According to GW (G0W0 from PBEsol), CuAu-ordered In0.5Ga0.5P (+3% biaxial strain in the (001) plane) has a theoretical bandgap energy of 1.09 eV. Measurements on unstrained In0.5Ga0.5P (alloy, F-43m) find a band gap of 1.85 eV (direct).

According to DFT (LDA), Ge4SSe7 [C2] has a theoretical bandgap energy of 1.21 eV.